First-principles data

[DFT (r2SCAN)] Ba(XeF2)5(AsF6)2 (space group Fmmm): formation energy = -1.7 eV/atom
[DFT (r2SCAN)] AgMgCr4Se8 (space group F-43m): formation energy = -0.8 eV/atom
[DFT (r2SCAN)] scheelite-type NdAsO4: formation energy = -2.6 eV/atom
[DFT (r2SCAN)] BaOsO3 (space group Pm-3m): formation energy = -1.9 eV/atom
[DFT (r2SCAN)] Sr2Sn3O8 (space group C2/m): formation energy = -2.3 eV/atom
[DFT (r2SCAN)] KZn4Sb3O12 (space group R3): formation energy = -1.7 eV/atom
[DFT (r2SCAN)] Mg4P6N12Se (space group I-43m): formation energy = -1.0 eV/atom
[DFT (r2SCAN)] La3AlVS7 (space group P6_3): formation energy = -2.1 eV/atom
[DFT (r2SCAN)] SrYbSi4N7 (space group P6_3mc): formation energy = -1.4 eV/atom
[DFT (r2SCAN)] AgInCr4Se8 (space group F-43m): formation energy = -0.8 eV/atom
[r²SCAN+rVV10] InS (space group R3m): formation energy = -0.6 eV/atom; vs measured: InS (Pnnm): formation enthalpy = -138.1 kJ/mol (298.15 K)
[DFT (r2SCAN)] Ba5Ta2O9Cl2 (space group P63/mmc): formation energy = -3.2 eV/atom
[r²SCAN+rVV10] KBiS2 (space group R-3m): formation energy = -1.0 eV/atom
[r²SCAN+U] Eu2VO4 (space group C2/m): formation energy = -3.1 eV/atom
[DFT (r2SCAN)] BaSrPtO3 (space group C2/m): formation energy = -2.2 eV/atom
[r²SCAN+rVV10] ScInTe3 (space group Cmc2_1): formation energy = -0.9 eV/atom